DFT results

Q: What does DD-r²SCAN give for a tin–hydrogen defect pair ($\mathrm{Sn_{Hf}}$–$\mathrm{H_{i}}$) in baddeleyite-type HfO$_{2}$ (spin-polarized, total moment 1 μB at charge state 0 and 0 μB at charge state -1, not the lowest-energy structure but a metastable one at charge state 0) (remark: one charge is never the lowest (negative U); it has rearranged away from the named sites; one vibration describes it poorly; such values missed their lab check)?
A: The Huang–Rhys factor in charge state 0, starting from the geometry of charge state -1 is 50, the effective phonon energy ħΩ in charge state 0, along the 0/-1 configuration coordinate is 31 meV, the Huang–Rhys factor in charge state -1, starting from the geometry of charge state 0 is 47, the effective phonon energy ħΩ in charge state -1, along the 0/-1 configuration coordinate is 39 meV and the photoluminescence linewidth at 0 K for recombination of a conduction-band electron with the defect in charge state 0 is 0.58 eV.